Within DFT (r2SCAN), the (010) surface of BGaAlP3 (Imm2) (7.2 Å film) (remark: doubtful: it includes the strain energy of another functional's geometry) is found to have a specific surface energy of 0.95 J/m2.
Within PET-OMat-S (machine-learned potential), the lutetium pyrosilicate(110) surface (C2/m, No. 12) (10.7 Å slab) is found to have a specific surface energy of 0.97 J/m2.
Within PET-OMAD-S (machine-learned potential), the In2AsSb(11-20) surface (P3m1, No. 156) (6.7 Å slab) is found to have a specific surface energy of 0.41 J/m2.
The (11-20) surface of HfZr (P-6m2) (4.8 Å film) was studied in DFT (PBE), where its specific surface energy equals 1.72 J/m2.
Within DFT (PBEsol), the (001) surface of GaAlS3 (C2/m) (20.3 Å film) is found to have a specific surface energy of 0.68 J/m2.
the CuAl2(010) surface (Cmcm, No. 63) (5.8 Å slab) was studied in DFT (PBEsol), where its specific surface energy equals 1.30 J/m2.
the Ta2CN(100) surface (Imm2, No. 44) (7.4 Å slab) was studied in PET-MAD-S 1.6 (machine-learned potential), where its specific surface energy equals 3.29 J/m2.
Within DFT (r2SCAN), the (100) surface of TiW2 (C2/m) (15.7 Å film) (remark: doubtful: it includes the strain energy of another functional's geometry) is found to have a specific surface energy of 3.15 J/m2.
the beta-silicon nitride(0001) surface (P63/m, No. 176) (5.9 Å slab) was studied in SevenNet-l3i5 (machine-learned potential), where its specific surface energy equals 2.62 J/m2. In experiments on Si3N4 (phase not stated), the mean surface energy is 1.8 J/m² (powder, clean, not oxidised).
the w-indium nitride(10-10) surface (12.3 Å slab) was studied in DFT-LDA (remark: doubtful: it includes the strain energy of another functional's geometry), where its specific surface energy equals 1.49 J/m2.
Within DFT (PBE), the B2 CoHf(110) surface (Pm-3m, No. 221) (4.5 Å slab) is found to have a specific surface energy of 1.61 J/m2.
Within SevenNet-0+D3(BJ) (machine-learned potential), the zinc blende magnesium selenide(110) surface (F-43m, No. 216) (10.5 Å slab) is found to have a specific surface energy of 0.71 J/m2.
Within DFT (r2SCAN), the Al2PAs(11-20) surface (R3m, No. 160) (9.9 Å slab) (remark: doubtful: it includes the strain energy of another functional's geometry) is found to have a specific surface energy of 0.94 J/m2.
the cubic boron arsenide(110) surface (F-43m, No. 216) (11.9 Å slab) was studied in DFT (r2SCAN), where its specific surface energy equals 1.60 J/m2.
The (110) surface of TiMg (Pm-3m) (14.1 Å film) was studied in PET-OMat-S (machine-learned potential), where its specific surface energy equals 0.98 J/m2.
the orthorhombic perovskite calcium manganite(100) surface (5.4 Å slab) was studied in MACE-MPA-0 (machine-learned potential) (remark: not the ground state), where its specific surface energy equals 0.94 J/m2.